Within rev-vdW-DF2//r²SCAN+rVV10, the reaction O-H* + HfCl4 → O-HfCl3* + HCl (first ligand exchange) on α-quartz SiO2(10-10) with 7.6 vicinal silanols per nm² (1.31 nm² cell) (remark: not checked against measurements) is found to have an adsorption energy before reaction (negative if bound) of -0.78 eV, a reaction energy (from the separated reactants to the separated products) of -0.23 eV, a reaction energy (from the separated reactants to the separated products, at the best site found) of -0.26 eV, a reaction energy (from the separated reactants to the adsorbed products, before desorption) of -0.18 eV and a desorption energy of the gaseous product of -0.05 eV.
Within HSE06-D3(BJ)//r²SCAN+rVV10, the reaction C2H4(g) → C2H4* (addition to dangling bonds; one C atom bonds to each site) at the two atoms of the upper terrace's last dimer (bare Si and bare Si) on clean stepped Si(001)-2×1 with rebonded SB steps (4.73 nm² cell) (remark: not checked against measurements; the steps were kept buckled, though a level form with spins is lower in some methods) is found to have an adsorption energy before reaction (negative if bound) of -0.70 eV and a reaction energy (from the separated reactants to the product) of -2.36 eV.
Within rev-vdW-DF2//r²SCAN+rVV10, the ligand transfer F* + AlCl(CH3)2 → CH3* + AlFCl(CH3), which hands CH3 to the added Al atom (originally bonded to 5 F; already with 2 CH3 in place of as many F) on α-AlF3(01-12) plus one AlF3 unit (1.92 nm² cell) (remark: not checked against measurements) is found to have an adsorption energy before reaction (negative if bound) of -1.96 eV.
The ligand transfer F* + AlCl(CH3)2 → CH3* + AlFCl(CH3), which hands CH3 to a top Hf atom (originally bonded to 5 F and 3 O; already with 1 CH3 in place of as many F) on fluorinated monoclinic HfO2(-111) surface at a F coverage of 18.3 nm⁻² (1.31 nm² cell) was studied in HSE06-D3(BJ)//r²SCAN+rVV10 (remark: not checked against measurements; the starting surface has a lower form; the surface is metastable, as it has a lower form), where its adsorption energy before reaction (negative if bound) equals -1.66 eV and its reaction energy (from the separated reactants to the separated products, in the surface's lowest form found) equals 0.66 eV.
Within rev-vdW-DF2//r²SCAN+rVV10, the reaction O-H* + MoO2Cl2 → O-MoO2Cl* + HCl (first ligand exchange) on TiN(111), with a full layer of O in the places of the next N, and H on one O in three (0.93 nm² cell) (remark: not checked against measurements; the path was followed in a higher electronic state) is found to have an adsorption energy before reaction (negative if bound) of -0.96 eV.
Within ωB97M-V//r²SCAN+rVV10, the reaction O-H* + TiCl4 → O-TiCl3* + HCl (first ligand exchange) on OH-terminated α-Al2O3(0001) with a bridging-OH coverage of 15.3 per nm² (1.37 nm² cell) (remark: not checked against measurements) is found to have an adsorption energy before reaction (negative if bound) of -1.01 eV, a reaction energy (from the separated reactants to the separated products) of -0.44 eV, a reaction energy (from the separated reactants to the separated products, at the best site found) of -1.46 eV, a reaction energy (from the separated reactants to the adsorbed products, before desorption) of -0.84 eV and a desorption energy of the gaseous product of 0.40 eV.
The reaction SiH2Cl2(g) + H* → SiHCl2* + H2(g) (exchange with a surface group; the two bonds swap partners) at a surface Ge atom on Ge(110):H (1.36 nm² cell) was studied in RPBE//r²SCAN+rVV10 (remark: not checked against measurements), where its adsorption energy before reaction (negative if bound) equals 0.13 eV, its reaction energy (from the separated reactants to the separated products) equals 0.16 eV, its reaction energy (from the separated reactants to the adsorbed products, before desorption) equals 0.18 eV and its desorption energy of the gaseous product equals -0.02 eV.
The reaction W(CO)6 → W(CO)5* + CO* (dissociative adsorption) on clean Mo(110) (1.12 nm² cell) was studied in RPBE//r²SCAN+rVV10 (remark: not checked against measurements), where its adsorption energy before reaction (negative if bound) equals -2.18 eV, its reaction energy (from the separated reactants to the product) equals -2.44 eV and its reaction energy (from the separated reactants to the product, at the best site found) equals -2.76 eV.
The reaction O-InMe2* + H2O → O-InMe(OH)* + CH4 (co-reactant's ligand exchange; following O-H* + InMe3 → O-InMe2* + CH4; the grafted In is bonded to one O and one OH of the surface) on hydroxylated wurtzite ZnO(0001) with 5.6 bridging OH/nm² (1.08 nm² cell) was studied in rev-vdW-DF2//r²SCAN+rVV10 (remark: not checked against measurements; the polar slab has an unscreened field), where its adsorption energy before reaction (negative if bound) equals -1.05 eV, its reaction energy (from the separated reactants to the separated products) equals -1.21 eV, its reaction energy (from the separated reactants to the separated products, at the best site found) equals -1.22 eV, its reaction energy (from the separated reactants to the adsorbed products, before desorption) equals -1.40 eV and its desorption energy of the gaseous product equals 0.19 eV.
Within RPBE//r²SCAN+rVV10, the reaction Ru(dmbd)(CO)3 → Ru(dmbd)(CO)2* + CO* (dissociative adsorption; dmbd = 2,3-dimethylbutadiene) on clean Rh(111) (0.99 nm² cell) (remark: not checked against measurements; its electronic state is in doubt; r2SCAN+rVV10's magnetism here may be an artefact) is found to have an adsorption energy before reaction (negative if bound) of -0.55 eV, a reaction energy (from the separated reactants to the product) of -0.79 eV and a reaction energy (from the separated reactants to the product, at the best site found) of -1.61 eV.
Within r²SCAN+rVV10, the etch step *TiF2 + HCl(g) → *TiF2-Cl + H (on 1 O) (HCl splitting its H-Cl bond) on fluorine-covered rutile TiO2(110) slab with 5.2 atop and 5.2 bridge-site F atoms per nm² (at a site where one Ti atom starts bonded to O at 1.86, O at 1.90, O at 1.90, O at 2.02, F at 1.97, F at 1.97 Å, 1.15 nm² cell) (remark: not checked against measurements; sensitive to the slab's thickness; the surface is metastable, as it has a lower form) is found to have an adsorption energy before reaction (negative if bound) of -0.22 eV.
The etch step (*N)2SiF2 + H(g) → (*N)SiHF2 + *N• (H• breaking the Si-N back bond, from the Si side; once the site has reacted with 1 HF; the site also has a dative bond to *NH2) on β-Si3N4(0001) with 6.0 NH2 and 6.0 NH per nm² (1.50 nm² cell) was studied in rev-vdW-DF2//r²SCAN+rVV10 (remark: not checked against measurements), where its adsorption energy before reaction (negative if bound) equals -0.24 eV and its reaction energy (from the separated reactants to the product) equals 0.01 eV.
Within RPBE//r²SCAN+rVV10, the reaction GeH4(g) → GeH3* + H* (dissociative adsorption) at the two atoms of one dimer (bare Si and bare Si) on clean, fully strained Si0.25Ge0.75(001)-2×1, lattice-matched in plane to Si (strain −3.0%) (2.36 nm² cell) (remark: not checked against measurements; one random arrangement of the alloy) is found to have an adsorption energy before reaction (negative if bound) of 0.18 eV and a reaction energy (from the separated reactants to the product, at the best site found) of -1.64 eV.
Within RPBE//r²SCAN+rVV10, the reaction SiH3Cl(g) → SiH2Cl* + H* (dissociative adsorption) at the two atoms of one dimer (bare Ge and bare Ge) on otherwise hydrogen-covered silicon (001)-(2×1) surface (2.36 nm² cell) (remark: not checked against measurements) is found to have an adsorption energy before reaction (negative if bound) of 0.06 eV and a reaction energy (from the separated reactants to the product) of -1.09 eV.
The reaction SiHCl3(g) → SiHCl2* + Cl* (dissociative adsorption) at the two atoms of one dimer (bare Si and bare Si) on otherwise H-covered Si(001)-2×1, with one Sn atom just under the site (2.36 nm² cell) was studied in rev-vdW-DF2//r²SCAN+rVV10 (remark: not checked against measurements), where its adsorption energy before reaction (negative if bound) equals -0.39 eV and its reaction energy (from the separated reactants to the product) equals -2.25 eV.
Within rev-vdW-DF2//r²SCAN+rVV10, the etch step *ZrF4 + HCl(g) → *ZrF4-Cl + H (on 1 O) (HCl splitting its H-Cl bond) on fluorinated monoclinic ZrO2(-111), with 18.0 F per nm² (at a site with one Zr that starts bonded to O at 1.97, O at 1.99, O at 2.24, F at 2.02, F at 2.07, F at 2.16 and F at 2.36 Å, 1.33 nm² cell) (remark: not checked against measurements; the surface is metastable, as it has a lower form) is found to have an adsorption energy before reaction (negative if bound) of -0.33 eV.
Within ωB97M-V//r²SCAN+rVV10, the reaction O-H* + Hf(NMe2)4 → O-Hf(NMe2)3* + HNMe2 (first ligand exchange) on 4H-SiC(0001), with one OH on each top Si atom (0.98 nm² cell) (remark: not checked against measurements; on the hexagonally stacked one of this polytype's two terraces) is found to have an adsorption energy before reaction (negative if bound) of -0.92 eV and a reaction energy (from the separated reactants to the separated products, at the best site found) of -2.19 eV.
Within HSE06-D3(BJ)//r²SCAN+rVV10, the ligand transfer F* + Ga(NMe2)3 → NMe2* + GaF(NMe2)2, which hands NMe2 to a top Hf atom (originally bonded to 6 F) on HfF4(100) (1.52 nm² cell) (remark: not checked against measurements) is found to have an adsorption energy before reaction (negative if bound) of -2.45 eV, a reaction energy (from the separated reactants to the separated products) of -0.06 eV, a reaction energy (from the separated reactants to the adsorbed products, before desorption) of -1.90 eV and a desorption energy of the gaseous product of 1.84 eV.
Within RPBE//r²SCAN+rVV10, the reaction Ru(EtCp)2 → C14H17Ru* + H* (dissociative adsorption) on 0.25 ML O(hcp)/Ru(0001) in the (2×2) phase (1.01 nm² cell) (remark: not checked against measurements) is found to have an adsorption energy before reaction (negative if bound) of 0.53 eV, a reaction energy (from the separated reactants to the product) of 1.52 eV and a reaction energy (from the separated reactants to the product, at the best site found) of 1.74 eV.
Within ωB97M-V//r²SCAN+rVV10, the reaction N-H* + MgCp2 → N-Mg(C5H5)* + CpH (first ligand exchange) on AlN(10-10) fully covered by NH2 on the top Al sites and H on the top N sites, one per site (0.93 nm² cell) (remark: not checked against measurements) is found to have an adsorption energy before reaction (negative if bound) of -1.18 eV, a reaction energy (from the separated reactants to the separated products) of 0.11 eV, a reaction energy (from the separated reactants to the separated products, at the best site found) of -0.32 eV, a reaction energy (from the separated reactants to the adsorbed products, before desorption) of -0.38 eV and a desorption energy of the gaseous product of 0.49 eV.
The reaction GeH4(g) → GeH3* + H* (dissociative adsorption; GeH3 goes to the N atom and H to the Ga atom) at two bonded surface atoms (bare Ga and bare N) on clean (10-10)-oriented GaN surface (1.32 nm² cell) was studied in r²SCAN+rVV10 (remark: not checked against measurements), where its adsorption energy before reaction (negative if bound) equals -0.47 eV, its reaction energy (from the separated reactants to the product) equals -2.04 eV and its reaction energy (from the separated reactants to the product, at the best site found) equals -2.35 eV.
Within HSE06-D3(BJ)//r²SCAN+rVV10, the etch step (*C)3CH + H2O(g) → (*C)3C(OH) + H2(g) (H2O replacing H) on diamond(111), with one H on each top C atom (0.88 nm² cell) (remark: not checked against measurements) is found to have an adsorption energy before reaction (negative if bound) of -0.11 eV, a reaction energy (from the separated reactants to the separated products) of 0.97 eV, a reaction energy (from the separated reactants to the adsorbed products, before desorption) of 0.90 eV and a desorption energy of the gaseous product of 0.07 eV.